Computed values

Formula & System & Method & ¹⁴N principal hyperfine coupling constant (smallest in magnitude) [MHz] & Principal component of A(¹⁴N) with the second-largest magnitude [MHz] & ¹⁴N hyperfine A-tensor eigenvalue with the largest absolute value [MHz] & Core-polarization contribution to the ¹⁴N isotropic hyperfine coupling constant [MHz] \\
\hline
beta-N₄Si₃ & N self-interstitial, charge +2, spin 1/2, about Cs symmetry, nucleus: N with 3 Si at 1.67 to 1.73 Å, 3.67 Å from the atom with the most spin & HSE & 2.52 & 2.60 & 6.60 & -1.17 \\